First-principles data

| crystal | case | method | remark | result |
|---|---|---|---|---|
| amorphous SiO2 with 4.1×10¹⁴ OH/cm² | reaction O-SiPh(OMe)2* + H2O → O-SiPh(OH)(OMe)* + MeOH (co-reactant's ligand exchange; following O-H* + SiPh(OMe)3 → O-SiPh(OMe)2* + MeOH; the grafted Si is bonded to one O of the surface), cell cross-section 1.45 nm² parallel to the surface | r²SCAN+rVV10 | not checked against measurements; one patch of a glass that a learned potential made | reactant adsorption energy (negative if bound) -0.65 eV; net reaction energy including product desorption, from separated reactants to separated products 0.17 eV; E_rxn at the most stable site found (separated products vs. separated reactants) 0.08 eV; reaction energy ΔE, separated reactants → adsorbed products (before desorption) -0.19 eV; product desorption energy 0.36 eV |
| otherwise H-saturated Ge(001)(2×1) | reaction AsH2C(CH3)3(g) → AsHC(CH3)3* + H* (dissociative adsorption) at the two atoms of one dimer (bare Ge and bare Ge), cell cross-section 2.56 nm² parallel to the surface | HSE06-D3(BJ)//r²SCAN+rVV10 | not checked against measurements | reactant adsorption energy (negative if bound) -1.41 eV; reaction energy relative to the separated reactants -2.23 eV |
| α-AlF3(01-12), six-coordinated site | ligand transfer F* + Hhfac → hfac* + HF, which hands hfac to a top Al atom (originally bonded to 6 F), simulation cell with a 1.92 nm² cross-section parallel to the surface | HSE06-D3(BJ)//r²SCAN+rVV10 | not checked against measurements | reactant adsorption energy before reaction (negative means binding) -1.58 eV; reaction energy ΔE = E(separated products) − E(separated reactants) -0.88 eV; reaction energy before product desorption, relative to the separated reactants -1.83 eV; E_des of the gaseous product 0.95 eV; energy change of reaction at infinite separation of reactants and products, using the lowest-energy form of the surface found -0.94 eV |
| Si(111) with one Cl bonded to every outermost Si atom | etch step (*Si)2SiCl2 + F(g) → (*Si)SiCl2F + *Si• (F• breaking the Si-Si back bond; once the site has reacted with 1 Cl2), simulation cell with a 1.15 nm² cross-section parallel to the surface | r²SCAN+rVV10 | not checked against measurements; an adsorbed atom starts beneath the surface; includes the strain of a crowded layer | reactant adsorption energy before reaction (negative means binding) -0.50 eV |
| (0001) surface of β-Si3N4 covered by 6.0 NH2 and 6.0 NH per nm² | reaction Ru(dmbd)(CO)3 → Ru(dmbd)(CO)2* + CO (neutral ligand's displacement; dmbd = 2,3-dimethylbutadiene), cell cross-section 1.50 nm² parallel to the surface | HSE06-D3(BJ)//r²SCAN+rVV10 | not checked against measurements | reactant adsorption energy (negative if bound) -0.62 eV; net reaction energy including product desorption, from separated reactants to separated products 0.33 eV; reaction energy ΔE, separated reactants → adsorbed products (before desorption) 0.19 eV; product desorption energy 0.14 eV |
| clean (10-10) facet of AlN | etch step *NH + HCl(g) → Cl (on 1 Al) + *NH-H (HCl splitting its H-Cl bond; once the site has reacted with 1 HCl), computational cell spanning 0.93 nm² in the surface plane | r²SCAN+rVV10 | not checked against measurements | E_ads of the reactant (negative if bound) -0.61 eV; reaction energy from separated reactants to product -2.32 eV |
| Si0.5Ge0.5(100)-(2×1), with one Cl on each dimer atom | etch step Cl2(g) → Cl (held as an anion, near the surface but with no covalent bond to it) + Cl (on the site's own Si and its neighbour Ge), with the surface's Si-Ge (the named bond) parted (the first reaction of Cl2 near the Si-Ge dimer bond of (*Ge)(*GeCl)(*Si)SiCl), 1.22 nm² cell | HSE06-D3(BJ)//r²SCAN+rVV10 with a ωB97M-V cluster correction | not checked against measurements; one random arrangement of the alloy | reactant adsorption energy before reaction (negative means binding) -0.18 eV; reaction energy from the separated reactants to the product 0.21 eV |
| bare anatase TiO2(101) | etch step *TiCl + HCl(g) → *TiCl-Cl + H (on 1 O) (HCl splitting its H-Cl bond; once the site has reacted with 1 HCl), 1.16 nm² cell | rev-vdW-DF2//r²SCAN+rVV10 | not checked against measurements | reactant adsorption energy before reaction (negative means binding) -0.62 eV |
| α-Al2O3(0001) slab with a fluorinated surface holding 10.2 F per nm² | ligand transfer F* + SiCl2(CH3)2 → Cl* + SiFCl(CH3)2, which hands Cl to a top Al atom (originally bonded to 2 O and 2 F), simulation cell with a 1.37 nm² cross-section parallel to the surface | RPBE//r²SCAN+rVV10 | not checked against measurements; the starting site has a lower form | reactant adsorption energy before reaction (negative means binding) 0.22 eV; reaction energy ΔE = E(separated products) − E(separated reactants) -0.16 eV; reaction energy before product desorption, relative to the separated reactants 0.50 eV; E_des of the gaseous product -0.66 eV |
| bare monoclinic HfO2(-111) | ligand transfer O* + BF3 → O-BF2* + F*, which hands F to a top Hf atom (originally bonded to 6 O), 1.31 nm² cell | ωB97M-V//r²SCAN+rVV10 | not checked against measurements | reactant adsorption energy before reaction (negative means binding) -2.62 eV; reaction energy from the separated reactants to the product -2.18 eV |
| Si0.75Ge0.25 (001) surface, 2×1 reconstruction, no adsorbates | reaction PH3(g) → PH2* + H* (dissociative adsorption) at the two atoms of one dimer (bare Si and bare Si), cell cross-section 2.41 nm² parallel to the surface | rev-vdW-DF2//r²SCAN+rVV10 | not checked against measurements; one random arrangement of the alloy | reactant adsorption energy (negative if bound) -1.23 eV; reaction energy relative to the separated reactants -2.08 eV |
| bare tetragonal SrTiO3(001), TiO2-ended | etch step *TiF + HF(g) → *TiF-F + H (on 1 O) (HF splitting its H-F bond; once the site has reacted with 1 HF), 1.21 nm² cell | rev-vdW-DF2//r²SCAN+rVV10 | not checked against measurements | reactant adsorption energy before reaction (negative means binding) -0.88 eV |
| otherwise H-terminated GaN(0001) | reaction GaH(g) + NH2* → NH(GaH2)* (insertion in a surface bond) at a surface Ga atom, θ(H) = 3/4, H adsorbed on a neighbouring Ga atom, in-plane cell area 1.05 nm² | ωB97M-V//r²SCAN+rVV10 | not checked against measurements; the surface rearranged as it relaxed | reactant adsorption energy (negative if bound) -2.84 eV; reaction energy relative to the separated reactants -1.90 eV |
| fluorinated rutile SnO2(110), with 4.7 terminal F and 4.7 bridging F per nm² | etch step *SnF + HF(g) → *SnF-F + H (on 1 O) (HF splitting its H-F bond), computational cell spanning 1.29 nm² in the surface plane | r²SCAN+rVV10 | not checked against measurements; sensitive to the slab's thickness | E_ads of the reactant (negative if bound) -0.49 eV; reaction energy from separated reactants to product 0.99 eV |
| H-covered 4H-SiC(0001) with bilayer steps, apart from the reacting sites | reaction C2H2(g) → C2H2* (addition to dangling bonds; one C atom bonds to the bare site) at a bare C atom at a step's edge, neighbouring C site occupied by H, cell area 2.62 nm² | rev-vdW-DF2//r²SCAN+rVV10 | not checked against measurements | reactant adsorption energy (negative if bound) -0.20 eV; reaction energy relative to the separated reactants -0.87 eV |
| clean MgO(100) slab | ligand transfer O* + Hacac → O-H* + acac*, which hands acac to a top Mg atom (originally bonded to 5 O), simulation cell with a 1.41 nm² cross-section parallel to the surface | RPBE//r²SCAN+rVV10 | not checked against measurements | reactant adsorption energy before reaction (negative means binding) 0.22 eV; reaction energy from the separated reactants to the product -0.05 eV |
| clean GaAs(001)-β2(2×4) | reaction AsH2C(CH3)3(g) → AsHC(CH3)3* + H* (dissociative adsorption; AsHC(CH3)3 goes to the Ga atom and H to the As atom) at a threefold atom at the trench's edge and the dimer atom that it bears (bare Ga and bare As), cell cross-section 2.55 nm² parallel to the surface | rev-vdW-DF2//r²SCAN+rVV10 | not checked against measurements | reactant adsorption energy (negative if bound) -0.94 eV; reaction energy relative to the separated reactants -0.70 eV |
| clean Si(001)-2×1 | reaction SiH4(g) → SiH3* + H* (dissociative adsorption; SiH3 goes to the As atom and H to the Si atom) at the two atoms of one dimer (bare Si and bare As), 2.36 nm² cell | r²SCAN+rVV10 | not checked against measurements | reactant adsorption energy (negative if bound) -0.06 eV; reaction energy relative to the separated reactants -1.26 eV |
| fluorinated β-Ga2O3(010), θ(F) = 11.6 nm⁻² | ligand transfer F* + SiHCl(CH3)2 → Cl* + SiHF(CH3)2, which hands Cl to a top Ga atom (originally bonded to 3 F and 2 O), simulation cell with a 1.37 nm² cross-section parallel to the surface | RPBE//r²SCAN+rVV10 | not checked against measurements; the surface is metastable, as it has a lower form | reactant adsorption energy before reaction (negative means binding) 0.10 eV; reaction energy before product desorption, relative to the separated reactants 1.01 eV |
| amorphous InGaZnO4 with 6.9 OH per nm² | etch step HF(g) → F (on 1 In) + H (on 1 O) (HF splitting its H-F bond, starting over In and O), 1.16 nm² cell | rev-vdW-DF2//r²SCAN+rVV10 | not checked against measurements; one patch of a glass that a learned potential made; the surface is metastable, as it has a lower form | reactant adsorption energy before reaction (negative means binding) -0.57 eV; reaction energy from the separated reactants to the product -0.73 eV |